Compound; System; Functional; Remark; Result
low-density a-InGaZnO₄ (ρ = 5.53 g/cm³); "Zn atom (bonded to 4 O; 2.88 Å from the defect) at interstitial H (charge +1; as a hydroxyl; nearest metals Ga at 2.4 Å, In at 2.7 Å, Ga at 2.8 Å, Zn at 2.9 Å and Ga at 2.9 Å)"; LAK on r2SCAN geometries; "such values missed their lab check; a learned potential made the glass"; zinc-67 quadrupolar coupling C_Q -11.9 MHz
In-Ga-Zn oxide (amorphous, 3:1:2 metal atomic ratio); Zn atom (bonded to 5 O at 2.02 to 2.12 Å), quenched structure 4, no defects; LAK on r2SCAN geometries; "such values missed their lab check; a learned potential made the glass"; zinc-67 quadrupolar coupling C_Q -18.3 MHz
In-Ga-Zn oxide (amorphous, 1:1:2 metal atomic ratio); "Zn atom (bonded to 4 O; 3.62 Å from the defect) at an O vacancy (charge 0; the missing O was bonded to 2 In and 2 Zn; nearest metals Zn at 1.7 Å, In at 2.0 Å, In at 2.1 Å, Zn at 2.4 Å and In at 3.2 Å)"; LAK on r2SCAN geometries; "such values missed their lab check; a learned potential made the glass; the sign means little, as η is near 1"; zinc-67 quadrupolar coupling C_Q -17.6 MHz
amorphous In-Zn-O with In:Zn = 1:3; Zn atom (bonded to 4 O at 1.87 to 2.28 Å), quenched structure 4, no defects; r2SCAN; "such values missed their lab check; a learned potential made the glass"; "zinc-67 quadrupolar coupling C_Q 40.9 MHz; electric field gradient asymmetry parameter 0.43"
In-Ga-Zn oxide (amorphous, 1:3:2 metal atomic ratio); Zn atom (bonded to 4 O at 1.88 to 2.18 Å), quenched structure 5, no defects; r2SCAN; "such values missed their lab check; a learned potential made the glass; the sign means little, as η is near 1"; "zinc-67 quadrupolar coupling C_Q 27.6 MHz; electric field gradient asymmetry parameter 0.96"
amorphous In-Ga-Zn oxide (In:Ga:Zn = 1:3:6); Zn atom (bonded to 4 O at 1.97 to 2.04 Å), defect-free, quenched sample 3; r2SCAN with semicore states; "such values missed their lab check; a learned potential made the glass"; zinc-67 quadrupolar coupling C_Q 18.5 MHz
In-Ga-Zn oxide (amorphous, 2:1:3 metal atomic ratio); "Zn atom (bonded to 5 O; 2.15 Å from the defect) at an O vacancy holding two H (charge +2; as one H on metal and a hydroxyl; the missing O was bonded to 1 In and 3 Zn; nearest metals Zn at 1.7 Å, Zn at 2.2 Å, Zn at 2.2 Å, In at 2.5 Å and Zn at 3.0 Å)"; HSE06 on r2SCAN geometries; "such values missed their lab check; a learned potential made the glass"; zinc-67 quadrupolar coupling C_Q -24.8 MHz
In-Ga-Zn oxide (amorphous, 2:1:2 metal atomic ratio); "Zn atom (bonded to 4 O; 2.73 Å from the defect) at an O vacancy (charge +2; the missing O was bonded to 1 Ga and 3 Zn; nearest metals Ga at 1.8 Å, Zn at 2.0 Å, Zn at 2.2 Å, Zn at 2.7 Å and In at 3.6 Å)"; HSE06 on r2SCAN geometries; "such values missed their lab check; a learned potential made the glass"; zinc-67 quadrupolar coupling C_Q -21.8 MHz
amorphous Ga-Zn oxide (Ga:Zn = 2:1); Zn atom (bonded to 4 O at 1.93 to 2.09 Å), defect-free, quenched sample 2; r2SCAN with semicore states; "such values missed their lab check; a learned potential made the glass"; zinc-67 quadrupolar coupling C_Q 54.6 MHz
amorphous In-Zn-O with In:Zn = 1:2; Zn atom (bonded to 5 O at 2.00 to 2.33 Å), quenched structure 1, no defects; r2SCAN; "such values missed their lab check; a learned potential made the glass"; "zinc-67 quadrupolar coupling C_Q 22.1 MHz; electric field gradient asymmetry parameter 0.54"
amorphous Ga-Zn-O with Ga:Zn = 1:5; "Zn atom (bonded to 3 O and 1 H; to 4 O without the defect; 1.75 Å from the defect) at an O vacancy holding two H (charge 0; as two H on metals; the missing O was bonded to 4 Zn; nearest metals Zn at 1.7 Å, Zn at 1.8 Å, Zn at 2.8 Å, Zn at 2.9 Å and Zn at 3.7 Å)"; HSE06 on r2SCAN geometries; "such values missed their lab check; a learned potential made the glass"; zinc-67 quadrupolar coupling C_Q 17.0 MHz
amorphous In-Ga-Zn oxide (In:Ga:Zn = 5:1:6); "Zn atom (bonded to 4 O; 3.81 Å from the defect) at an O vacancy holding one H (charge -1; as H on metal; the missing O was bonded to 2 In and 2 Zn; nearest metals Zn at 1.9 Å, In at 2.1 Å, In at 2.1 Å, Zn at 2.5 Å and In at 3.2 Å)"; LAK on r2SCAN geometries; "such values missed their lab check; a learned potential made the glass; it may ionize in a larger cell; metals trap two of the electrons, and in HSE06 such forms are almost never as stable as charge +1; the sign means little, as η is near 1"; zinc-67 quadrupolar coupling C_Q -22.6 MHz
amorphous In-Zn-O with In:Zn = 1:1; "Zn atom (neighbours O at 1.97, 2.00 and 2.07 Å; H at 1.65 Å; nearest metal Zn at 2.67 Å; 1.65 Å from the defect) at interstitial H (charge -1; as H on metal; nearest metals Zn at 1.6 Å, In at 1.9 Å, Zn at 2.4 Å, Zn at 2.7 Å and In at 2.8 Å)"; LAK on r2SCAN geometries; "such values missed their lab check; a learned potential made the glass; usually not the lowest form at this charge"; "zinc-67 quadrupolar coupling C_Q 35.4 MHz; electric field gradient asymmetry parameter 0.38"
In-Ga-Zn oxide (amorphous, 4:2:3 metal atomic ratio); "Zn atom (bonded to 3 O; to 4 O without the defect; 2.30 Å from the defect) at an O vacancy (charge 0; the missing O was bonded to 1 In, 1 Ga and 1 Zn; nearest metals Ga at 1.5 Å, In at 1.7 Å, Zn at 2.3 Å, In at 3.2 Å and Zn at 3.4 Å)"; HSE06 on r2SCAN geometries; "such values missed their lab check; a learned potential made the glass"; zinc-67 quadrupolar coupling C_Q 48.7 MHz
In-Ga-Zn oxide (amorphous, 3:1:1 metal atomic ratio); "Zn atom (bonded to 4 O; 2.71 Å from the defect) at interstitial H (charge -1; as a hydroxyl; nearest metals Ga at 2.4 Å, Zn at 2.7 Å, Ga at 2.8 Å, Zn at 2.8 Å and Zn at 3.0 Å)"; r2SCAN; "such values missed their lab check; a learned potential made the glass; it may ionize in a larger cell; metals trap two of the electrons, and in HSE06 such forms are almost never as stable as charge +1; includes a lasting rearrangement of the glass"; "zinc-67 quadrupolar coupling C_Q -15.2 MHz; electric field gradient asymmetry parameter 0.45"
amorphous In-Ga-Zn oxide (In:Ga:Zn = 5:1:3); "Zn atom (bonded to 5 O; 2.90 Å from the defect) at an O vacancy holding one H (charge +1; as H on metal; the missing O was bonded to 3 In and 1 Zn; nearest metals In at 2.0 Å, In at 2.4 Å, In at 2.5 Å, Zn at 2.9 Å and In at 3.4 Å)"; r2SCAN; "such values missed their lab check; a learned potential made the glass; the structure isn't a minimum in HSE06; the sign means little, as η is near 1"; "zinc-67 quadrupolar coupling C_Q -29.1 MHz; electric field gradient asymmetry parameter 0.91"
In-Ga-Zn oxide (amorphous, 1:1:4 metal atomic ratio); "Zn atom (bonded to 4 O; 3.29 Å from the defect) at interstitial H (charge +1; as a hydroxyl; nearest metals Zn at 2.3 Å, Ga at 2.4 Å, Ga at 2.7 Å, Zn at 2.8 Å and Zn at 3.2 Å)"; r2SCAN; "such values missed their lab check; a learned potential made the glass; includes a lasting rearrangement of the glass"; "zinc-67 quadrupolar coupling C_Q 39.5 MHz; electric field gradient asymmetry parameter 0.26"
In-Ga-Zn oxide (amorphous, 2:1:1 metal atomic ratio); Zn atom (bonded to 5 O at 1.96 to 2.48 Å), quenched structure 1, no defects; r2SCAN with semicore states; "such values missed their lab check; a learned potential made the glass"; zinc-67 quadrupolar coupling C_Q -11.5 MHz